Formula, Symmetry, System, Functional, Remark, Result
VSi2, P6222, interstitial Cl, DFT-PBEsol, not checked against measurements, "relative formation energy of Cl (most stable site = 0) under extreme V-rich conditions, at which a native defect forms at no energy cost 5.01 eV; relative formation energy of Cl (most stable site = 0) under extreme Si-rich conditions, at which a native defect forms at no energy cost 4.35 eV; formation energy relative to the most stable Cl site, at the midpoint of the chemical potential range 4.13 eV"
4H-SiC, -, "silicon-site arsenic adjacent to silicon-site magnesium (AsSi–MgSi), 4H polytype, charge +1, Cs symmetry, local vibrational mode: the 2nd highest of 4, mostly of atoms other than the defect's Mg, in a phonon gap", PBEsol at r2SCAN's lattice, "its lab check passed, but had no case like this", vibrational frequency in the harmonic approximation 662 cm-1
monoclinic HfO2, P21/c, "interstitial hydrogen (H_i), charge +1, atom: Hf with 7 O at 2.07 to 2.18 Å and 1 H at 2.35 Å, 2.3 Å from the defect", PBEsol ΔSCF on r2SCAN geometries, "such values missed their lab check, which had only other elements; the frozen core may make Hf's shifts 10 to 20% too large", Hf 4f core-level shift relative to the perfect crystal 0.35 eV
low-density a-InGaZnO4 (ρ = 4.75 g/cm³), -, "Zn atom (bonded to 4 O at 1.95 to 2.02 Å), no defects, quench #6", LAK on r2SCAN geometries, such values missed their lab check; a learned potential made the glass, ⁶⁷Zn quadrupole coupling constant (C_Q) -11.6 MHz